First-principles data

r2SCAN+rVV10 predicts that GdSnI₈O₂₃F (space group P1, No. 1) (remark: the magnetic order is undecided) has a net magnetic moment of 0.21 μB per atom.